Computed values

1. TaW2Mo4 [Cm], (010)-oriented surface, slab thickness = 4.7 Å: PBEsol surface energy 3.8 J/m²
2. MgCoAs [Pnma], (110)-oriented surface, slab thickness = 8.4 Å: r²SCAN+rVV10 (remark: doubtful: it includes the strain energy of another functional's geometry) surface energy 1.5 J/m²
3. MgAg2In [Fm-3m], (110) surface, 9.4 Å film: PET-OMat-S (machine-learned potential) surface energy 0.6 J/m²
4. NiV2Se4 [C2/m], (010)-oriented surface, slab thickness = 6.7 Å: r2SCAN surface energy 0.6 J/m²
5. NiPtO3 [R-3], (11-20) surface, 7.7 Å film: r2SCAN (remark: not the ground state) surface energy 1.9 J/m²
6. Hf2ZnIn [P4/mmm], (110) surface, 4.3 Å film: HISS (remark: doubtful: it includes the strain energy of another functional's geometry) surface energy 1.6 J/m²
7. HfZrAg [I4mm], (100)-oriented surface, slab thickness = 8.0 Å: r2SCAN surface energy 2.0 J/m²
8. zinc blende InP, (110)-oriented surface, slab thickness = 18.7 Å: r2SCAN surface energy 0.7 J/m² [observed: surface energy = 0.86 J/m² (single crystal, (110) face, indentation bend fracture)]
9. LaTaSi3 [P63/mmc], (11-20)-oriented surface, slab thickness = 9.3 Å: HSE06 (remark: doubtful: it includes the strain energy of another functional's geometry) surface energy 1.8 J/m²
10. TaW2Mo [Imm2], (010) surface, 4.5 Å film: r2SCAN surface energy 3.2 J/m²
11. ZnSi2O5 [Cmcm], (001) surface, 4.9 Å film: r2SCAN surface energy 0.8 J/m²
12. ScInS2 [P63/mmc], (11-20)-oriented surface, slab thickness = 5.5 Å: r²SCAN+SOC (remark: doubtful: it includes the strain energy of another functional's geometry) surface energy 0.7 J/m²
13. Ti4InC2P [P-6m2], (11-20)-oriented surface, slab thickness = 7.8 Å: LDA (remark: doubtful: it includes the strain energy of another functional's geometry) surface energy 2.5 J/m²
14. WAg [Cmme], (100)-oriented surface, slab thickness = 6.3 Å: r²SCAN+SOC surface energy 2.0 J/m²
15. MoNi2Si3 [R3m], (11-20)-oriented surface, slab thickness = 3.7 Å: PBEsol surface energy 1.9 J/m²
16. α-BaCu2Se2, (001)-oriented surface, slab thickness = 21.3 Å: HSE06 (remark: doubtful: it includes the strain energy of another functional's geometry) surface energy 0.7 J/m²
17. BaSc4Al5 [P4/mmm], (101)-oriented surface, slab thickness = 13.6 Å: rev-vdW-DF2 (remark: doubtful: it includes the strain energy of another functional's geometry) surface energy 1.3 J/m²
18. SrCu4Ga4 [I4/m], (101)-oriented surface, slab thickness = 7.9 Å: PET-OMat-S (machine-learned potential) surface energy 0.9 J/m²
19. Ca2ScSbO6 [P21/c], (010) surface, 8.5 Å film: MACE-MPA-0+D3(BJ) (machine-learned potential) surface energy 1.7 J/m²
20. Ti2RuAu [P4/mmm], (110)-oriented surface, slab thickness = 6.4 Å: r²SCAN+SOC surface energy 1.8 J/m²
21. MgZnSSe [P63mc], (10-10)-oriented surface, slab thickness = 6.9 Å: r2SCAN surface energy 0.6 J/m²
22. Hg2InSe [C2/m], (010)-oriented surface, slab thickness = 10.2 Å: PBEsol surface energy 0.3 J/m²
23. V2CS [R-3m], (11-20) surface, 7.6 Å film: SevenNet-l3i5 (machine-learned potential) surface energy 1.9 J/m²
24. SrAuBi [P63mc], (11-20)-oriented surface, slab thickness = 4.8 Å: PBEsol surface energy 0.7 J/m²